Calculated properties

Within HSE, CuPt-ordered AlGaAs2 (space group R3m) is found to have a calculated E_g of 1.74 eV. HgPb2TeO6 (space group Fm-3m) was studied in HSE, where its calculated E_g equals 1.34 eV. Within PW91, Fe6CoPd (space group Amm2) (+2.25% shear strain between [100] and [010]) is found to have a calculated E_g of 0.00 eV. HfZrNb3CN4 (space group Imm2) (-3% biaxial strain in the (001) plane, other dimensions held) was studied in LDA, where its calculated E_g equals 0.00 eV. KCuH3 (space group I4/mcm) (-2.4% uniaxial strain along [110]) was studied in r²SCAN, where its calculated E_g equals 0.49 eV. Hg2Cd2S3Se (space group P3m1) (-0.5% biaxial strain in the (11-20) plane) was studied in B3PW91, where its calculated E_g equals 0.85 eV. Within r²SCAN, InGaTe2 (space group I4/mcm) (at 4 GPa, started as P4/ncc) is found to have a calculated E_g of 0.00 eV. InScNP (space group P3m1) (+2.25% biaxial strain in the (0001) plane, other dimensions held) was studied in GW (G0W0@PBE), where its calculated E_g equals 1.87 eV. Hf2ZrO6 (space group Immm) was studied in r²SCAN, where its calculated E_g equals 4.06 eV. Within HSE06@PBE, MgCd2ZnS4 (space group P3m1) (+1.6% uniaxial strain along [11-20]) is found to have a calculated E_g of 2.38 eV. Within HSE, α-cristobalite silicon(IV) oxide (space group P4_12_12) (+3% biaxial strain in the (110) plane, other dimensions held) is found to have a calculated E_g of 7.50 eV. Experimentally, unstrained SiO2 (amorphous, fused silica) has a band gap of 9.0 eV (298 K). A sheet of titanium(IV) selenide was studied in r²SCAN+D3(BJ), where its calculated E_g equals 0.00 eV. Ti3HfCN3 (space group Amm2) (+2.25% biaxial strain in the (100) plane, other dimensions held) was studied in LDA, where its calculated E_g equals 0.00 eV. divanadium hydride (space group I4_1/amd) (+2% biaxial strain in the (100) plane, other dimensions held) was studied in GGA-PBE, where its calculated E_g equals 0.00 eV. Experimentally, unstrained VH0.5 (alloy) has a band gap of 0 eV (a metal, no gap). Ge4STe3 (space group Pm) was studied in optB88-vdW, where its calculated E_g equals 0.32 eV. Within GGA-PBEsol, Na3H6TaO7 (space group R3) (+2.4% biaxial strain in the (0001) plane) is found to have a calculated E_g of 4.05 eV.